Simulation summary

* Ta₄N₅ [I4/m, tetragonal], interstitial H diffusion, at the highest saddle for diffusion in three dimensions, H next to 2 N: DFT-r2SCAN nearest H–N separation 1.33 Å, separation of the hydrogen atom from the closest ideal H-neighboring nitrogen lattice site 1.46 Å, H jump distance 1.11 Å